When MoNi3Te4 (space group P-43m, No. 215) is calculated with r²SCAN, the number of 5p electrons per tellurium atom in filled states is 4.3 and the Te 5p-band center vs. EF (occupied states) is -3.60 eV.

When AlPd4Y5 (space group P4/mmm, No. 123) is calculated with r²SCAN, the number of 4d electrons per yttrium atom in filled states is 2.0, the Y 4d-band center vs. EF (occupied states) is -2.32 eV, the number of 4d electrons per palladium atom in filled states is 9.3, the Pd 4d-band center vs. EF (occupied states) is -3.38 eV, the number of 3p electrons per aluminum atom in filled states is 2.3 and the Al 3p-band center vs. EF (occupied states) is -1.95 eV.

We ran r2SCAN+rVV10 on Au2BiSb3 (space group R-3) and found that its number of 5d electrons per gold atom in filled states is 9.5, its Au 5d-band center vs. EF (occupied states) is -5.41 eV, its number of 6s electrons per bismuth atom in filled states is 1.9, its Bi 6s-band center vs. EF (occupied states) is -11.05 eV, its number of 6p electrons per bismuth atom in filled states is 3.2 and its Bi 6p-band center vs. EF (occupied states) is -3.10 eV.

We ran r²SCAN on TlNbAs2O8 (space group P-3m1, No. 164) and found that its number of 4s electrons per arsenic atom in filled states is 0.5, its mean energy of the filled arsenic 4s states measured from the valence band edge is -8.85 eV, its number of 4p electrons per arsenic atom in filled states is 1.2, its mean energy of the filled arsenic 4p states measured from the valence band edge is -4.92 eV, its number of 2p electrons per oxygen atom in filled states is 4.9 and its mean energy of the filled oxygen 2p states measured from the valence band edge is -2.65 eV.

We ran r²SCAN on PdAgAu4 (space group P-1) and found that its number of 4d electrons per palladium atom in filled states is 9.5, its Pd 4d-band center vs. EF (occupied states) is -2.09 eV, its number of 4d electrons per silver atom in filled states is 9.9, its Ag 4d-band center vs. EF (occupied states) is -4.56 eV, its number of 5d electrons per gold atom in filled states is 9.8 and its Au 5d-band center vs. EF (occupied states) is -4.18 eV.

When Mn2Ta9S6 (space group P-62m) is calculated with r²SCAN, the number of 3d electrons per manganese atom in filled states is 5.9, the Mn 3d-band center vs. EF (occupied states) is -2.14 eV, the number of 5d electrons per tantalum atom in filled states is 4.0, the Ta 5d-band center vs. EF (occupied states) is -3.03 eV, the number of 3p electrons per sulfur atom in filled states is 4.4 and the S 3p-band center vs. EF (occupied states) is -5.12 eV.

We ran r2SCAN+U on ScFeBa2O5 (space group Cmc21, No. 36) and found that its number of 2p electrons per oxygen atom in filled states is 5.2 and its mean energy of the filled oxygen 2p states measured from the valence band edge is -1.56 eV.

When Pd3CeCs2F12 (space group R-3m, No. 166) is calculated with r²SCAN, the number of 5p electrons per cesium atom in filled states is 6.0, the mean energy of the filled cesium 5p states measured from the valence band edge is -6.42 eV, the number of 5d electrons per cerium atom in filled states is 1.2, the mean energy of the filled cerium 5d states measured from the valence band edge is -3.61 eV, the number of 4f electrons per cerium atom in filled states is 0.8 and the mean energy of the filled cerium 4f states measured from the valence band edge is -2.63 eV.

We ran r2SCAN+rVV10 on ZrI3 (space group P63/mcm, No. 193) and found that its number of 4d electrons per zirconium atom in filled states is 2.9, its number of 5p electrons per iodine atom in filled states is 5.2 and its I 5p-band center vs. EF (occupied states) is -4.09 eV.

When CrCs2P3O10 (space group P21/c, No. 14) is calculated with r2SCAN+U, the number of 5p electrons per cesium atom in filled states is 6.0, the mean energy of the filled cesium 5p states measured from the valence band edge is -6.51 eV, the number of 3d electrons per chromium atom in filled states is 4.0, the mean energy of the filled chromium 3d states measured from the valence band edge is -2.11 eV, the number of 3p electrons per phosphorus atom in filled states is 1.1 and the mean energy of the filled phosphorus 3p states measured from the valence band edge is -5.97 eV.

When Cu2AgCsI4 (space group I222, No. 23) is calculated with r2SCAN+rVV10, the number of 5p electrons per iodine atom in filled states is 5.5 and the mean energy of the filled iodine 5p states measured from the valence band edge is -2.52 eV.

We ran r²SCAN on Rh4Ge3Sb (space group Pm, No. 6) and found that its number of 5s electrons per antimony atom in filled states is 1.5, its Sb 5s-band center vs. EF (occupied states) is -10.16 eV, its number of 5p electrons per antimony atom in filled states is 3.1 and its Sb 5p-band center vs. EF (occupied states) is -4.15 eV.

When BaSrBr2F2 (space group P4mm) is calculated with r²SCAN, the number of 5p electrons per barium atom in filled states is 6.0, the mean energy of the filled barium 5p states measured from the valence band edge is -10.37 eV, the number of 4p electrons per bromine atom in filled states is 5.8, the mean energy of the filled bromine 4p states measured from the valence band edge is -0.79 eV, the number of 2p electrons per fluorine atom in filled states is 5.8 and the mean energy of the filled fluorine 2p states measured from the valence band edge is -2.98 eV.

We ran r²SCAN on BaZr4As6O24 (space group R-3, No. 148) and found that its number of 5p electrons per barium atom in filled states is 5.9, its mean energy of the filled barium 5p states measured from the valence band edge is -10.19 eV, its number of 4d electrons per zirconium atom in filled states is 1.7, its mean energy of the filled zirconium 4d states measured from the valence band edge is -3.05 eV, its number of 4s electrons per arsenic atom in filled states is 0.5 and its mean energy of the filled arsenic 4s states measured from the valence band edge is -7.98 eV.

When ZnIrCoTi (space group F-43m, No. 216) is calculated with r²SCAN, the number of 3d electrons per titanium atom in filled states is 2.9, the Ti 3d-band center vs. EF (occupied states) is -2.47 eV, the number of 3d electrons per cobalt atom in filled states is 7.9, the Co 3d-band center vs. EF (occupied states) is -1.81 eV, the number of 5d electrons per iridium atom in filled states is 8.2 and the Ir 5d-band center vs. EF (occupied states) is -3.12 eV.

We ran r2SCAN+rVV10 on AsS5F (space group P1, No. 1) and found that its number of 4s electrons per arsenic atom in filled states is 1.7, its mean energy of the filled arsenic 4s states measured from the valence band edge is -9.87 eV, its number of 4p electrons per arsenic atom in filled states is 2.1, its mean energy of the filled arsenic 4p states measured from the valence band edge is -4.29 eV, its number of 3p electrons per sulfur atom in filled states is 3.9 and its mean energy of the filled sulfur 3p states measured from the valence band edge is -3.62 eV.